the reaction cyclo[CH2CH2CHCHCH2CHCHCH]* → cyclo[CH2CH2CHCHCHCHCHCH]* + H* on Al/Cu-terminated η2-CuAl(001) (axes b < c < a) was studied in r2SCAN+rVV10//rev-vdW-DF2 (remark: not checked against measurements), where its reaction energy with each species adsorbed separately equals -0.09 eV.
Within r2SCAN on r2SCAN+rVV10 geometries, a free-standing HfO2 slab (parent phase: polar orthorhombic Pca21, orientation: (001), cation layers: 6) (polar c axis, 1×2 supercell, 2 OH⁻ adsorbed on the positive surface and as many H⁺ on the negative, 1 Mg substituting for Hf and 1 O vacancy, all per 52 Å² cell, dopants in the central layers) (remark: not checked against measurements; the doped film is only metastable; includes a lasting rearrangement of the host; includes a rearrangement of a face; sensitive to the arrangement of H; its sign can depend on which middle layer the dopants took) is found to have a doping-induced change in the vacuum level difference (positive polar surface minus negative polar surface) of -1.33 eV.
An O atom (bonded to 3 In and 1 Zn at 2.12 to 2.30 Å) in a-InZnO (In:Zn = 2:1) (defect-free quenched configuration #6) was studied in r2SCAN with semicore states (remark: such values missed their lab check; a learned potential made the glass), where its C_Q (e²qQ/h) of ¹⁷O equals 2.12 MHz.
Within PBE0-D3(BJ) on r2SCAN+rVV10 geometries, the reaction Al-O + H2O → Al-OH + H-O of one molecule with one Al-O bond in vitreous LaAlO3 (one representative bond, r = 1.73 Å, attacked atom Al (neighbors O ×4), leaving atom O (neighbors Al ×2, La ×2, angles to the bond 84°/118°/131°)) (remark: a learned potential made the glass) is found to have a calculated band gap Eg at Γ of the pristine host (no molecule present) of 5.87 eV and a calculated cell bandgap at the Γ point with the molecule adjacent, prior to reaction of 6.03 eV.
CH3CH2I* → CH3CHI* + H* on Ir(111) already carrying 7.8 × 10¹⁴ CO/cm² (simulation cell of 1.03 nm² in the surface plane) was studied in RPBE//rev-vdW-DF2 (remark: not checked against measurements; the layer rearranges into a higher form than its reference, and a lower one may exist; an adsorbed state may be short-lived), where its reaction energy with each species adsorbed separately equals 1.29 eV.
Within r2SCAN on r2SCAN+rVV10 geometries, intact adsorbed acetic acid on bare, unpassivated (110) In0.5Ga0.5As (adsorbate coverage of 0.69 per nm²) (remark: the alloy is an ordered stand-in) is found to have a ΔE_vac (adsorbate-covered minus adsorbate-free surface) of -0.51 eV.
The band of the antisymmetric deformation of CH3 bonded to three Mo (2 modes per cell) at the reacting site before the step Me* + H* → CH4 (earlier: CH4 dissociates at a bond to H) on clean (110) surface of molybdenum (lateral cell size 1.1 nm²) was studied in r2SCAN+rVV10 (remark: not checked against measurements), where its IIR per cell (E ⊥ surface) equals 2.3 km/mol.
Within RPBE on rescaled rev-vdW-DF2 geometries, one Pd atom filling a monovacancy 2.3 Å beneath the Ru(10-11) surface (remark: the same calculation in rev-vdW-DF2 missed its lab check on pure metals) is found to have an E_f(Pd_Ru) with respect to solid Pd and Ru of 0.86 eV and an E_seg (vs. equivalent site 4.4 Å deep, negative when this site is preferred) of 0.32 eV.